DFT results

At the r²SCAN+rVV10 level, La9C56 (C2/m) shows an average volume per atom of 11.4 Å³/atom.
At the r²SCAN+rVV10 level, CsSc6Te6Se3 (P-31m) shows an average volume per atom of 32.7 Å³/atom.
According to HSE, SrCa3N2F2 (Pmmn) has an average volume per atom of 16.9 Å³/atom.
At the r²SCAN level, Cr₂B₉P₁₃ (Amm2, orthorhombic) shows an average volume per atom of 12.4 Å³/atom.
At the r²SCAN level, WBeN₂ (P6₃mc, hexagonal) shows an average volume per atom of 8.9 Å³/atom.
At the r²SCAN level, MgIn₆TiB₈O₂₄ (R3̄, rhombohedral) shows an average volume per atom of 10.2 Å³/atom.
At the r²SCAN level, MoTiBC (Cmcm, orthorhombic) shows an average volume per atom of 10.4 Å³/atom.
At the r²SCAN+rVV10 level, Cs3K2Mg4F13 (I4/mmm) shows an average volume per atom of 14.6 Å³/atom.
At the GGA-PBEsol level, Zr3Tl2C2 (P63/mmc) shows an average volume per atom of 17.9 Å³/atom.
According to r²SCAN+U, RhCo₁₆Sr₇O₃₂ (Pm, monoclinic) has an average volume per atom of 11.0 Å³/atom.
At the r²SCAN level, SnInCdNi₉N₃ (P3m1, trigonal) shows an average volume per atom of 11.3 Å³/atom.
At the r²SCAN level, AlRuFeV (P4/nmm, tetragonal) shows an average volume per atom of 13.0 Å³/atom.
At the r²SCAN level, Ir₃RuNa₄Ge₄ (P4̄2m, tetragonal) shows an average volume per atom of 19.6 Å³/atom.
According to r²SCAN+rVV10, GdIn17GeSe8S9 (R3m) has an average volume per atom of 31.2 Å³/atom.
According to r²SCAN+rVV10, Zr₂O₂SeS (P4/nmm, tetragonal) has an average volume per atom of 14.8 Å³/atom.
At the r²SCAN level, VAg₂LiO₄ (I4̄2m, tetragonal) shows an average volume per atom of 13.2 Å³/atom.